DFT results

orthorhombic Nb2S5 (space group Pmmn); AM05; ΔH_f -0.73 eV per atom
monoclinic ordered W0.5Mo0.5Si2 (space group P2); DFT (PBE) (remark: doubtful: it includes the strain energy of another functional's geometry); ΔH_f -0.37 eV per atom
monoclinic RuPtCo2Si4 (space group Pm); PET-OMat-S (machine-learned potential); ΔH_f -0.58 eV per atom
orthorhombic ScB2N3 (space group Fmm2); r²SCAN+rVV10 (remark: doubtful: it includes the strain energy of another functional's geometry); ΔH_f -0.88 eV per atom
hexagonal Ga2Cu4Hf3 (space group P-62m); r2SCAN meta-GGA; ΔH_f -0.36 eV per atom
trigonal Hg6Se5Te (space group P3m1); DFT (PBE); ΔH_f -0.19 eV per atom
tetragonal FeMoCa2Si2 (space group P-4m2); optB88-vdW (remark: doubtful: it includes the strain energy of another functional's geometry); ΔH_f -0.33 eV per atom
tetragonal Nb3Sr2BaO9 (space group P4/mmm); DFT (PBEsol); ΔH_f -2.97 eV per atom